First-principles data

DFT-r2SCAN gives a LuThAl6(11-20) slab (P-6m2) (film thickness 15.7 Å) a mean distance to the nearest neighbour of 2.800 Å, a distance between the film's outermost nuclei of 15.45 Å and a shortest distance between two atoms of 2.662 Å.
DFT-PBEsol predicts that a ZrWC2(11-20) slab (P-6m2) (film thickness 4.6 Å) has a mean distance to the nearest neighbour of 2.075 Å, a distance between the film's outermost nuclei of 3.176 Å and a shortest distance between two atoms of 1.977 Å.
PBE+D3(BJ) gives a two-dimensional (2D) nanosheet of TlGaSSe (P3m1) (4 layers thick) a mean distance to the nearest neighbour of 2.538 Å, a height between the outermost atoms of 29.20 Å and a mean spacing of the layers of 8.028 Å.
DFT-PBEsol gives a PdSeS(100) slab (Pca21) (film thickness 5.7 Å) a mean distance to the nearest neighbour of 2.252 Å, a distance between the film's outermost nuclei of 4.096 Å and a shortest distance between two atoms of 2.184 Å.
DFT-PBE gives a NiAs-type NiSb(10-10) slab (film thickness 3.4 Å) a mean distance to the nearest neighbour of 2.559 Å, a distance between the film's outermost nuclei of 1.941 Å and a shortest distance between two atoms of 2.559 Å.
DFT-PBE gives a LaCu2InO4(010) slab (C2/m) (film thickness 7.3 Å) a mean distance to the nearest neighbour of 1.921 Å, a distance between the film's outermost nuclei of 5.458 Å and a shortest distance between two atoms of 1.812 Å.
DFT-PBEsol gives a CoNiB2(010) slab (Amm2) (film thickness 5.8 Å) a mean distance to the nearest neighbour of 1.903 Å, a distance between the film's outermost nuclei of 4.176 Å and a shortest distance between two atoms of 1.747 Å.
DFT-PBEsol predicts that a WNbO4(010) slab (Cmmm) (film thickness 3.5 Å) has a mean distance to the nearest neighbour of 1.960 Å, a distance between the film's outermost nuclei of 2.650 Å and a shortest distance between two atoms of 1.915 Å.
DFT-PBEsol gives an ordered Ga0.4Al0.6Sb(100) slab (C2) (film thickness 4.9 Å) a mean distance to the nearest neighbour of 2.770 Å, a distance between the film's outermost nuclei of 4.058 Å and a shortest distance between two atoms of 2.714 Å.
DFT-r2SCAN gives an ordered AlP0.5As0.5(11-20) slab (R3m) (film thickness 3.9 Å) a mean distance to the nearest neighbour of 2.315 Å, a distance between the film's outermost nuclei of 2.508 Å and a shortest distance between two atoms of 2.281 Å.
DFT-PBEsol predicts that a fluorite-type PtAl2(111) slab (Fm-3m) (film thickness 13.6 Å) has a mean distance to the nearest neighbour of 2.520 Å, a distance between the film's outermost nuclei of 11.39 Å and a shortest distance between two atoms of 2.484 Å.
DFT-PBEsol predicts that an ordered Hf0.5Ti0.5C(110) slab (P4/mmm) (film thickness 6.7 Å) has a mean distance to the nearest neighbour of 2.181 Å, a distance between the film's outermost nuclei of 4.552 Å and a shortest distance between two atoms of 2.092 Å.